According to r2SCAN, Al4NbY (space group #216) has a real part of the dielectric constant at a wavelength of 633 nm of 9.2 and an imaginary relative permittivity (2nk) at 633 nm of 29.
At the r2SCAN level, Al2CuLaPt (space group #129) shows a real part of the dielectric constant at a wavelength of 633 nm of -9.2 and an imaginary relative permittivity (2nk) at 633 nm of 12.
According to r2SCAN, Pd3PtSb (space group #12) has a real part of the dielectric constant at a wavelength of 633 nm of -5.5 and an imaginary relative permittivity (2nk) at 633 nm of 16.
According to r2SCAN, Ca2Cu3PdSb4 (space group #115) has a real part of the dielectric constant at a wavelength of 633 nm of 6.1 and an imaginary relative permittivity (2nk) at 633 nm of 7.0.
According to r2SCAN, FeNi2InN (space group P4/mmm) has a real part of the dielectric constant at a wavelength of 633 nm of 5.7 and an imaginary relative permittivity (2nk) at 633 nm of 14.
According to r²SCAN+rVV10, As3Cd4Cs (space group #166) has a real part of the dielectric constant at a wavelength of 633 nm of 8.9 and an imaginary relative permittivity (2nk) at 633 nm of 7.8.
At the r2SCAN level, AlSn3Sr (space group #12) shows a real part of the dielectric constant at a wavelength of 633 nm of -4.2 and an imaginary relative permittivity (2nk) at 633 nm of 23.
At the r2SCAN level, In6LaPt4 (space group #121) shows a real part of the dielectric constant at a wavelength of 633 nm of 17 and an imaginary relative permittivity (2nk) at 633 nm of 26.